DFT results

Q: What does r²SCAN give for Ge_Y in cubic yttrium sesquioxide (charge -1, on the Y site with 6 O at 2.28 Å) (remark: such values missed their lab check, which had only other elements)?
A: The initial-state Y 3d core-level shift (CLS) in binding energy vs. pristine bulk, mean over 2 atoms 3.3 Å from the defect centre is -0.18 eV, the yttrium 3d initial-state core-level shift (CLS) in binding energy with respect to the pristine crystal, for the one atom with the lower value among 2 inequivalent types 3.5 Å from the center of the defect is -0.43 eV, the Y 3d BE(defective) − BE(pristine), initial state only, single atom, higher-valued of 2 kinds of site at 3.5 Å from the defect centre is -0.18 eV, the yttrium 3d initial-state chemical shift in binding energy, referenced to the perfect lattice and averaged over the 2 atoms in the lower-valued of 2 distinct sets lying 3.8 Å from the centre of the defect is -0.55 eV, the Y 3d BE(defective) − BE(pristine), initial state only, single atom, higher-valued of 2 kinds of site at 3.8 Å from the defect centre is -0.09 eV and the initial-state Y 3d core-level shift (CLS) in binding energy vs. pristine bulk, mean over 2 atoms 3.9 Å from the defect centre is -0.10 eV.